Computed values

Crystal & Method & Remark & ΔE$_f$ (vs. CH$_4$(g), H$_2$O(g), H$_2$(g)) [eV] \\
\hline
cyclic C(CH(CH$_2$)$_2$)CHCC(CH$_3$)(O)CHCH adsorbed on Ru(10$\bar{1}$5) & RPBE//rev-vdW-DF2 & the same calculation in rev-vdW-DF2 missed its lab check & 12.41 \\